Computed values

VLa2LiO6 in P21/c, No. 14; HSE06; calculated smallest valence-to-conduction band separation at the same k-point: 3.29 eV
IrBaRbH6 in R-3m, No. 166; HSE06; calculated smallest valence-to-conduction band separation at the same k-point: 4.44 eV
MnNaAs in P4/nmm, No. 129; HSE06; calculated smallest valence-to-conduction band separation at the same k-point: 1.83 eV
ordered Cs0.25Rb0.25Na0.5O in P-3m1, No. 164; HSE06; calculated smallest valence-to-conduction band separation at the same k-point: 3.23 eV
CaLiN in P42/mmc, No. 131; HSE06; calculated smallest valence-to-conduction band separation at the same k-point: 2.46 eV
gold(I,III) chloride in P-1, No. 2; HSE06; calculated smallest valence-to-conduction band separation at the same k-point: 1.75 eV
RuNa2ONCl5 in Pmn21, No. 31; HSE06; calculated smallest valence-to-conduction band separation at the same k-point: 3.48 eV
cesium selenocyanate in P4/nmm, No. 129; HSE06; calculated smallest valence-to-conduction band separation at the same k-point: 4.67 eV